{"formula": "B1-MoN", "sg": "Fm-3m", "xc": "DFT (LDA)", "remark": "doubtful: it includes the strain energy of another functional's geometry", "energy relative to the NiAs type structure [meV/atom]": 397.0}